Crystal	Case	Theory	Remark	Result
C-O bond scission in adsorbed CO to give C* + O* on Si/Ti-terminated Ti5Si3(0001)	-	harmonic transition-state theory on rev-vdW-DF2	this method missed its lab check on barriers; the program warned about an electronic state; an adsorbed atom has sunk below the surface	log10 of the reverse reaction rate per site in s⁻¹ at unit coverages and 300 °C -39.0
H2(ads) → 2 H(ads) on Ru(0001) covered with 5.9 CO nm⁻²	surface cell area 1.02 nm²	harmonic transition-state theory on optB88-vdW//rev-vdW-DF2	the same calculation in rev-vdW-DF2 missed its lab check on clean surfaces' barriers	log10 of the reverse reaction rate per site in s⁻¹ at unit coverages and 300 °C 7.9; log10 γ (reaction probability per gas-phase collision with the surface, no blocking by the layer, 300 °C) 0.0
reaction RhCp(CO)2* → Rh(cyclo[CCHCHCHCH])(CO)2* + H* on Al/Rh-terminated RhAl(110)	-	harmonic transition-state theory on rev-vdW-DF2	this method missed its lab check on barriers; an adsorbate's ring lies on the surface, and has nearly left its metal	log10 of the reverse reaction rate per site in s⁻¹ at unit coverages and 300 °C 4.9
the reaction N2H4* → 2 NH2* on Mo(110) precovered with 4.5 N(CH3)2 per nm²	1.12 nm² cell	harmonic transition-state theory on RPBE//rev-vdW-DF2	the layer rearranges into a higher form than its reference, and a lower one may exist; the barrier may be too high, as the path starts above the reactants' lowest state	log10 of the reverse reaction rate per site in s⁻¹ at unit coverages and 300 °C -17.6
the reaction CH3CH(CH2)CH3* → CH3C(CH2)CH3* + H* on Al-terminated Al3Ta(110) precovered with 17.2 Al per nm²	1.4 nm² cell	harmonic transition-state theory on rev-vdW-DF2	this method missed its lab check on clean surfaces' barriers	log10 of the reverse reaction rate per site in s⁻¹ at unit coverages and 300 °C 7.9
reaction MoH2(cyclo[CCHCHCHCH])(Cp)* → MoH2(Cp)* + cyclo[CCHCHCHCH]* on Mo/Si-terminated tetragonal MoSi2(110)	-	harmonic transition-state theory on rev-vdW-DF2	this method missed its lab check on barriers	log10 of the reverse reaction rate per site in s⁻¹ at unit coverages and 300 °C 3.4
Ni(tmeda)Cl2* + Al(CH3)3* -> Ni(tmeda)Cl* + Al(CH3)3Cl* on the Al-terminated (100) surface of NiAl	tmeda: tetramethylethylenediamine	harmonic transition-state theory on optB88-vdW//rev-vdW-DF2	the same calculation in rev-vdW-DF2 missed its lab check on barriers; a bond is so stretched that an adsorbate may be little more than its pieces; the barrier may be far too high, as the path may not begin at the reactant's lowest pose; only an estimate, as no saddle converged	log10 of the reverse reaction rate per site in s⁻¹ at unit coverages and 300 °C 10.5
the reaction TaCp2* → Ta(cyclo[CCHCHCHCH])(Cp)* + H* on N-terminated ε-TaN(10-11)	-	harmonic transition-state theory on r²SCAN+rVV10//rev-vdW-DF2	the same calculation in rev-vdW-DF2 missed its lab check on barriers; an adsorbate's ring lies on the surface, and has nearly left its metal; the barrier may be too low, as DFT didn't follow the whole path; the barrier may be far too high, as the path may not begin at the reactant's lowest pose	log10 of the reverse reaction rate per site in s⁻¹ at unit coverages and 300 °C -2.5
the reaction cyclo[CH(CH2CH3)CH2CH2CH2CH2]* → cyclo[C(CH2CH3)CH2CH2CH2CH2]* + H* on Rh(100)	-	harmonic transition-state theory on RPBE//rev-vdW-DF2	-	log10 of the reverse reaction rate per site in s⁻¹ at unit coverages and 300 °C 7.5; common logarithm of the reaction probability per molecule striking the surface from the gas at 300 °C -15.8
surface dissociation step SiI2* + * → SiI* + I* on Co/Si-terminated CoSi2(110)	-	harmonic transition-state theory on r²SCAN+rVV10//rev-vdW-DF2	the same calculation in rev-vdW-DF2 missed its lab check on barriers	log10 of the reverse reaction rate per site in s⁻¹ at unit coverages and 300 °C 3.0; common logarithm of the reaction probability per molecule striking the surface from the gas at 300 °C 0.0
SiH2I2* → SiH2I* + I* step on PtSi(011) with Si termination, axes b < a < c, and 5.1 F per nm² preadsorbed	surface cell area 1.58 nm²	harmonic transition-state theory on optB88-vdW//rev-vdW-DF2	the same calculation in rev-vdW-DF2 missed its lab check on clean surfaces' barriers; the barrier may be too high, as the path starts above the reactants' lowest state; the surface itself rearranges; the layer rearranges into a higher form than its reference, and a lower one may exist	log10 of the reverse reaction rate per site in s⁻¹ at unit coverages and 300 °C 5.1; log10 γ (reaction probability per gas-phase collision with the surface, no blocking by the layer, 300 °C) -8.3
reaction TiCpCl3* → Ti(cyclo[CCHCHCHCH])Cl3* + H* on Si/Ti-terminated C54-TiSi2(131) (axes a < b < c)	-	harmonic transition-state theory on rev-vdW-DF2	this method missed its lab check on barriers; an adsorbate's ring lies on the surface, and has nearly left its metal; close to its periodic image, so may depend on the cell's size; the barrier may be too low, as DFT didn't follow the whole path; a much lower path may exist; it probably has a faster way to split	log10 of the reverse reaction rate per site in s⁻¹ at unit coverages and 300 °C -2.4
the reaction SiH2Cl2* → SiHCl2* + H* on Ru/Si-terminated CsCl-type RuSi(110) precovered with 16.5 Ru per nm²	0.97 nm² cell	harmonic transition-state theory on RPBE//rev-vdW-DF2	the surface itself rearranges; the program warned about an electronic state; an adsorbed state may be short-lived; no saddle was found on the path; further bonds break past the saddle	log10 of the reverse reaction rate per site in s⁻¹ at unit coverages and 300 °C -4.1
adsorbed SiH4 → adsorbed SiH3 + adsorbed H on Co/Si-terminated CoSi(100) bearing 1.3 iPr-amd ligands per nm²	1.56 nm² cell, iPr-amd: N,N'-diisopropylacetamidinate	harmonic transition-state theory on r²SCAN+rVV10//rev-vdW-DF2	the same calculation in rev-vdW-DF2 missed its lab check on clean surfaces' barriers; the saddle has no imaginary mode on a rigid slab; the saddle is mainly another motion than the bond's breaking; the slab's lower magnetic state isn't used	log10 of the reverse reaction rate per site in s⁻¹ at unit coverages and 300 °C 7.2; log10 γ (reaction probability per gas-phase collision with the surface, no blocking by the layer, 300 °C) 0.0
the reaction SiH3CH3* → CH3* + SiH3* on Si-terminated NbSi2(10-12) precovered with 3.9 N(CH3)2 per nm²	1.53 nm² cell	harmonic transition-state theory on optB88-vdW//rev-vdW-DF2	the same calculation in rev-vdW-DF2 missed its lab check on clean surfaces' barriers; the surface itself rearranges; the layer rearranges into a higher form than its reference, and a lower one may exist	log10 of the reverse reaction rate per site in s⁻¹ at unit coverages and 300 °C -7.3; log10 γ (reaction probability per gas-phase collision with the surface, no blocking by the layer, 300 °C) -21.9
the reaction cyclo[C(CH3)(NCH3)N(CH3)SiH]* → cyclo[C(CH3)(NCH3)N(CH3)Si]* + H* on Ni/Si-terminated NiSi(010) (axes b < a < c)	-	harmonic transition-state theory on r²SCAN+rVV10//rev-vdW-DF2	the same calculation in rev-vdW-DF2 missed its lab check on barriers; a bond is so stretched that an adsorbate may be little more than its pieces; only an estimate, as no saddle converged	log10 of the reverse reaction rate per site in s⁻¹ at unit coverages and 300 °C 8.9